First-principles data

## Pt2Sn3 (space group P21/m), +3% biaxial strain parallel to (010), zero out-of-plane strain
BEEF-vdW results
computed electronic band gap: 0.00 eV

## HfZrTi2Se8, sheet, +1% uniaxial strain in its plane, at right angles to a shortest lattice vector
GW (G0W0 from r2SCAN) results
computed electronic band gap: 1.00 eV